Calculated properties

| crystal | symmetry | case | theory | result |
|---|---|---|---|---|
| GaP (gallium monophosphide) | - | platinum in an interstitial position (Ptᵢ) | DFT-HSE06 | d_NN(Pt–P) at q = +2 2.32 angstrom; d_NN(Pt–P) at q = +1 2.30 angstrom; d_NN(Pt–P) at q = 0 2.34 angstrom |
| ordered Ga₀.₇₅Al₀.₂₅P | P-43m | substitutional platinum on the gallium site (PtGa), an ordered alloy | DD-RSH-CAM | d_NN(Pt–P) at q = +1 2.30 angstrom; off-centre displacement of the Pt atom at charge +1 0.23 angstrom; d_NN(Pt–P) at q = 0 2.34 angstrom; off-centre displacement of the Pt atom at charge 0 0.01 angstrom; d_NN(Pt–P) at q = -1 2.32 angstrom; off-centre displacement of the Pt atom at charge -1 0.19 angstrom |